Computed values

[PBEsol ΔSCF on HSE06 geometries] HfO2/SiO2/Si0.5Ge0.5(001) (channel strained to Si), O atom (bonded to 1 Si at 1.66 Å and 1 P at 1.66 Å with an angle of 151°; bonded to the added P; 0.1 Å into the Si0.5Ge0.5 from the Si0.5Ge0.5/SiO2 interface at the channel's upper face) at a Si dangling bond (backed by one Ge, one O and one Si) with P in place of the Si (charge 0; 0.5 Å into the Si0.5Ge0.5 from the Si0.5Ge0.5/SiO2 interface at the channel's upper face) in a stack (remark: atoms' shifts narrowly missed their lab check; one small model of the interface; the alloy is an ordered stand-in; includes this model's interface dipole): ΔE_B(O 1s) relative to the average inside the defect-free amorphous SiO2 on the upper channel surface = -0.90 eV, O 1s initial-state shift relative to the mean line in the amorphous SiO2 atop the channel, without the defect = 0.43 eV, ΔE_FS(O 1s) relative to the mean line in defect-free amorphous SiO2 on the channel's upper face = -1.33 eV
[PBE0-D3(BJ) on r2SCAN+rVV10 geometries] non-crystalline MgSiO3, one He atom, site of lowest insertion energy in one supercell, nearest atom of the unperturbed glass 2.52 Å from its center, tightest contact He–Mg 2.49 Å (remark: not checked against measurements; a learned potential made the glass; bonds of the glass change): solution energy (relative to the free gas, negative if bound) = -0.04 eV
[r2SCAN meta-GGA] Si (space group Fd-3m, no. 227), Zn_Si at the extrinsic Frank partial, Burgers vector 1/3⟨111⟩, line along ⟨110⟩, fault plane (111), core structure: 5/7 ring, with every atom fourfold, one defect per 15.4 Å of line: d_NN(Zn), bulk, q = -1 = 2.34 angstrom, Löwdin atomic charge on Zn in the bulk (q = -1) = 1.25 e, Hirshfeld magnetic moment of Zn in the bulk in charge state -1 = 0.12 μB
[LAK on r2SCAN geometries] indium zinc oxide (amorphous, 1 In per 5 Zn), Zn atom (bonded to 4 O; 2.36 Å from the defect) at interstitial H (charge +1; as a hydroxyl; nearest metals Zn at 2.2 Å, Zn at 2.4 Å, Zn at 2.5 Å, Zn at 2.6 Å and Zn at 3.0 Å) (remark: such values missed their lab check; a learned potential made the glass; includes a lasting rearrangement of the glass): ⁶⁷Zn NQCC (C_Q) = 21.5 MHz
[r2SCAN+rVV10] near-interface As dangling bond back-bonded to one Al, one Ga and one In in Al2O3/As-terminated In0.5Ga0.5As(001), 1.0 Å into the In0.5Ga0.5As from interface 2, the lower As-terminated (001) face of In0.5Ga0.5As against Al2O3, total charge 0, reaction: As• + H2O → As-OH + H (remark: one path at one site in one model; a route with other bond changes is lower; the released atom ends up bonded, not free; an end point may not be fully relaxed; the climb out of an intermediate well exceeds this barrier; more than one step, with one saddle converged; HSE06 and r2SCAN have different tops; not checked against measurements): activation energy for the reverse reaction, E_a,r = 0.74 eV
[DFT (PBEsol)] Nb/Cu(100), single adatom at a close-packed step (remark: the adatom is metastable, as it's lower once it enters or rearranges the surface; functionals disagree on its spin): energy change for attachment to the step from the lower terrace, relative to the terrace site = -0.828 eV
[B3LYP-D4/C-PCM] second intermediate in the aqueous cleavage of the B-O bond of B(OH)F-OSi(OH)3 (a cluster model of borosilicate glass) by HF with H3PO4, 3 further explicit waters, etchant at 1 mol/L, its parts already together, associative path; at this point: adduct: interatomic distance r(B-O) for the bond to the departing group = 1.413 angstrom
[DD-r2SCAN] baddeleyite-type HfO2, C(O)-Sn(Hf) associate, minimum-energy configuration at every charge state (remark: not checked against measurements): minimum eigenvalue of the elastic dipole tensor P(q = +4), electron chemical potential at the VBM (positive for a defect that expands the host) = 2.8 eV, middle principal elastic dipole moment at charge +4, Fermi level at VBM (sign convention: positive expands the crystal) = 23.8 eV, largest eigenvalue of the defect force-dipole tensor at charge +4, with the Fermi level at the valence band edge (positive when the defect expands the lattice) = 27.9 eV